DFT results

compound & space group & system & functional & remark & result \\
\hline
BaCaMg & I4mm & - & GGA-PBEsol & - & lowest q = 0 optical phonon frequency ν_opt (minus sign if imaginary) 91.29 cm⁻¹ \\
AlB2N3 & P3m1 & - & GGA-PBEsol & - & lowest q = 0 optical phonon frequency ν_opt (minus sign if imaginary) 235.1 cm⁻¹; average κL at room temperature 126.4 W/m·K; lattice thermal conductivity perpendicular to the c axis at room temperature 143.5 W/m·K; lattice thermal conductivity (κxx + κyy + κzz)/3 at room temperature with one isotope per element 135.7 W/m·K \\
Ge1 Na1 Sb1 & P6₃mc, No. 186 & ε_biax = +2% in the (0001) plane & r2SCAN meta-GGA & - & lowest q = 0 optical phonon frequency ν_opt (minus sign if imaginary) 33.46 cm⁻¹ \\
ordered Mg₀.₄Cd₀.₆Te & R3m, No. 160 & ε_biax = -1% in the (101̄0) plane & GGA-PBEsol & - & lowest q = 0 optical phonon frequency ν_opt (minus sign if imaginary) 19.48 cm⁻¹ \\
wurtzite GaAs & - & (112̄0) in-plane biaxial strain of +3%, no out-of-plane cell relaxation & Tersoff (force field) & - & lowest q = 0 optical phonon frequency ν_opt (minus sign if imaginary) 91.97 cm⁻¹ \\
B11 TiCu & - & ε_biax = +3% in the (110) plane & r2SCAN meta-GGA & - & lowest q = 0 optical phonon frequency ν_opt (minus sign if imaginary) 151.2 cm⁻¹ \\
Al1 La1 Mg1 Pb2 & P3m1, No. 156 & - & WC & - & lowest q = 0 optical phonon frequency ν_opt (minus sign if imaginary) 54.06 cm⁻¹ \\
TaNbPt2Pd8 & C2/m & +4.5% uniaxial strain along [100], other dimensions held & CHGNet 0.3.0 (machine-learned potential) & - & lowest q = 0 optical phonon frequency ν_opt (minus sign if imaginary) -40.44 cm⁻¹ \\
Dy1 Ge1 Mn2 Si1 & I4mm, No. 107 & - & SevenNet-0 (machine-learned potential) & - & lowest q = 0 optical phonon frequency ν_opt (minus sign if imaginary) 112.8 cm⁻¹ \\
Cd2 Cu1 In1 S4 & I4̄2m, No. 121 & - & GGA-PBEsol & - & lowest q = 0 optical phonon frequency ν_opt (minus sign if imaginary) 61.22 cm⁻¹; average κL at room temperature 9.829 W/m·K; lattice thermal conductivity perpendicular to the c axis at room temperature 9.870 W/m·K; lattice thermal conductivity κL along c at room temperature 9.749 W/m·K; lattice thermal conductivity (κxx + κyy + κzz)/3 at room temperature with one isotope per element 10.06 W/m·K \\
Ga2 Pt2 Zn1 & P3̄m1, No. 164 & - & GGA-PBEsol & - & lowest q = 0 optical phonon frequency ν_opt (minus sign if imaginary) 85.90 cm⁻¹; ρph(300 K) in the ab plane 9.620 μΩ·cm; c-axis ρe-ph at room temperature 13.71 μΩ·cm; total EPC strength λ 0.380; electronic mean free path at room temperature 11.11 nm \\
Ba1 Cl4 Pb1 & P4/mmm, No. 123 & - & r2SCAN meta-GGA & - & lowest q = 0 optical phonon frequency ν_opt (minus sign if imaginary) 20.88 cm⁻¹; average electronic part of the relative permittivity 3.462; long-wavelength refractive index n∞ averaged over polarisation directions 1.861; birefringence (ne − no) -0.035 \\
Ag1 Al1 Ta1 & Imma, No. 74 & - & HSE06 hybrid DFT & - & lowest q = 0 optical phonon frequency ν_opt (minus sign if imaginary) 44.75 cm⁻¹ \\
RbPtO6Cl & P312 & - & r2SCAN meta-GGA & - & lowest q = 0 optical phonon frequency ν_opt (minus sign if imaginary) 66.91 cm⁻¹; average electronic part of the relative permittivity 4.239; long-wavelength refractive index n∞ averaged over polarisation directions 2.059; birefringence (ne − no) -0.671 \\
Mg1 Ni1 O2 & I4₁/amd, No. 141 & ε_biax = -1% in the (001) plane & r2SCAN meta-GGA & not the ground state & lowest q = 0 optical phonon frequency ν_opt (minus sign if imaginary) 200.9 cm⁻¹ \\
Co1 La2 Sn1 & R3m, No. 160 & ε_biax = +1.6% in the (112̄0) plane & GGA-PBEsol & - & lowest q = 0 optical phonon frequency ν_opt (minus sign if imaginary) 79.34 cm⁻¹ \\